Calculated properties

HSE06 predicts that hafnium substituting for titanium in rhombohedral Ti$_{2}$Co$_{3}$Ni [R-3m, No. 166] (1/8 substitution) (remark: doubtful: the cells may be in different spin or electronic states, so their differences needn't come from the stated change) has a density of states N(E) averaged over approximately E$_{F}$ ± 0.4 eV of 0.514 states/eV per atom.
HISS predicts that cubic V$_{6}$IrNi [Pm-3, No. 200] has a density of states N(E) averaged over approximately E$_{F}$ ± 0.4 eV of 0.643 states/eV per atom.
LDA (VWN) predicts that chromium substituting for iron (site 1 of 2) in tetragonal Fe$_{3}$Pt$_{4}$Cu [P4/mmm, No. 123] (doped with 16.7% chromium) (remark: doubtful) has a density of states N(E) averaged over approximately E$_{F}$ ± 0.4 eV of 0.817 states/eV per atom, a spin polarisation near the Fermi level of -33.28 %, a total spin magnetic moment of the cell of 13.95 Bohr magnetons and a maximum local spin moment of 2.876 Bohr magnetons.
PBEsol gives a neutral tin-on-antimony antisite defect in cubic Cu$_{4}$SnSb [F-43m, No. 216] (periodic cell with 24 atoms) a density of states N(E) averaged over approximately E$_{F}$ ± 0.4 eV of 0.317 states/eV per atom.
HSE06 predicts that a neutral tantalum vacancy (site 1 of 3) in orthorhombic Ta$_{3}$Mo [Pmma, No. 51] (periodic cell with 32 atoms) has a density of states N(E) averaged over approximately E$_{F}$ ± 0.4 eV of 0.831 states/eV per atom.
PBEsol gives a neutral selenium vacancy (next to 6 Zr) in hexagonal ZrTiCSe [P-6m2, No. 187] (periodic cell with 32 atoms) a density of states N(E) averaged over approximately E$_{F}$ ± 0.4 eV of 0.340 states/eV per atom.
r2SCAN predicts that nickel substituting for rhodium in tetragonal Nb$_{2}$IrRh [P4/mmm, No. 123] (doped with 12.5% nickel) has a density of states N(E) averaged over approximately E$_{F}$ ± 0.4 eV of 0.779 states/eV per atom.
r2SCAN gives orthorhombic CuNiIrS$_{4}$ [Imma, No. 74] a density of states N(E) averaged over approximately E$_{F}$ ± 0.4 eV of 0.458 states/eV per atom.